First-principles data

* HfZrSi2O8 (space group #119), neutral Si vacancy defect (Vac_Si) (site 2 of 2), 36-atom supercell, elemental reference states: SevenNet-0 (machine-learned potential) defect formation enthalpy ΔH_f 14.12 eV
* TaC (space group #156), neutral C vacancy defect (Vac_C) (site 1 of 5), 30-atom cell, C-rich growth conditions: PBE defect formation enthalpy ΔH_f 1.47 eV
* CdO (space group #216), neutral O vacancy defect (Vac_O), 32-atom cell, O-rich growth conditions: PBE (remark: doubtful) defect formation enthalpy ΔH_f 2.29 eV
* InGaAlP3 (space group #156), neutral interstitial Al (Al_i), 24-atom supercell, elemental reference states: PET-OMat-S (machine-learned potential) defect formation enthalpy ΔH_f 2.60 eV
* BaTiO3 (space group Amm2), neutral Ba vacancy, under +2.4% of biaxial strain in the (001) plane, 30-atom cell, from the pure elements: LDA (remark: doubtful) defect formation enthalpy ΔH_f 9.86 eV
* PdTe2 (space group #205), neutral Te vacancy defect (Vac_Te), 24-atom cell, Te-rich growth conditions: r2SCAN+rVV10 (remark: doubtful: it includes the strain energy of another functional's geometry) defect formation enthalpy ΔH_f 1.64 eV
* OsSi (space group #146), neutral Si on the Os site (Si_Os) (13-fold site), (111) biaxial strain ε = +1%, 32-atom cell, Si-rich limit: MACE-MPA-0 (machine-learned potential) defect formation enthalpy ΔH_f 0.71 eV
* TaAl (space group P4/mmm), neutral N interstitial, 32-atom cell, Ta-rich: PBEsol defect formation enthalpy ΔH_f -0.49 eV
* Cu5Zn8 (space group #217), neutral Cu on the Zn site (Cu_Zn) (11-fold site), 26-atom cell, Zn-rich growth conditions: PBE (remark: doubtful) defect formation enthalpy ΔH_f 0.34 eV
* Ru3Sb (space group Pm-3m), neutral Ru-on-Sb antisite, 32-atom cell, Sb-rich: MACE-MPA-0 (machine-learned potential) defect formation enthalpy ΔH_f -0.84 eV
* MgAl3B8 (space group #191), neutral Al vacancy defect (Vac_Al) (site 2 of 2), 48-atom supercell, elemental reference states: PBEsol (remark: doubtful: it includes the strain energy of another functional's geometry) defect formation enthalpy ΔH_f 0.43 eV
* Ti2HfCN2 (space group #44), neutral N vacancy defect (Vac_N) (site 2 of 2), 30-atom supercell, elemental reference states: r²SCAN defect formation enthalpy ΔH_f 3.17 eV
* SnSi2Ge3 (space group #156), neutral Si vacancy defect (Vac_Si) (site 2 of 2), 24-atom supercell, elemental reference states: PBE defect formation enthalpy ΔH_f 2.04 eV
* MgZn3S2Se2 (space group #156), neutral Zn on the Mg site (Zn_Mg), 32-atom supercell, elemental reference states: PET-OMAD-S (machine-learned potential) defect formation enthalpy ΔH_f 1.20 eV
* TaNbN2 (space group P-3m1), neutral B interstitial, 32-atom cell, from the pure elements: PET-OMat-S (machine-learned potential) defect formation enthalpy ΔH_f 4.45 eV
* K2AlF5 (space group #123), neutral K vacancy defect (Vac_K), 32-atom supercell, elemental reference states: AM05 (remark: doubtful: it includes the strain energy of another functional's geometry) defect formation enthalpy ΔH_f 6.78 eV
* wurtzite MgO, neutral interstitial Mg (Mg_i), 36-atom cell, O-rich growth conditions: r²SCAN defect formation enthalpy ΔH_f 11.41 eV
* wurtzite AlAs, neutral interstitial Al (Al_i), 36-atom cell, As-rich growth conditions: PBEsol defect formation enthalpy ΔH_f 3.64 eV
* YAl2Ge2 (space group #164), neutral Al vacancy defect (Vac_Al), 30-atom supercell, elemental reference states: LDA (remark: doubtful: it includes the strain energy of another functional's geometry) defect formation enthalpy ΔH_f 0.72 eV
* Sc7InN8 (space group #12), neutral Sc vacancy defect (Vac_Sc) (site 4 of 4), 32-atom supercell, elemental reference states: PET-OMat-S+D3(BJ) (machine-learned potential) defect formation enthalpy ΔH_f 9.84 eV
* Ga4TeSe3 (space group #156), neutral Se vacancy defect (Vac_Se) (site 2 of 3), 32-atom supercell, elemental reference states: PBE+D3(BJ) (remark: doubtful) defect formation enthalpy ΔH_f 3.08 eV
* TiSiC2 (space group #156), neutral Si vacancy defect (Vac_Si) (site 3 of 4), 48-atom supercell, elemental reference states: PBEsol defect formation enthalpy ΔH_f 7.54 eV
* H5As3O10 (space group P-1), neutral O vacancy (site 2 of 5), 36-atom cell, from the pure elements: LDA (remark: doubtful: it includes the strain energy of another functional's geometry) defect formation enthalpy ΔH_f 3.35 eV
* Hf2Ta2TiSe10 (space group P3m1), neutral Se vacancy (site 4 of 10), 45-atom cell, from the pure elements: PET-OMat-S (machine-learned potential) (remark: doubtful: it includes the strain energy of another functional's geometry) defect formation enthalpy ΔH_f 2.77 eV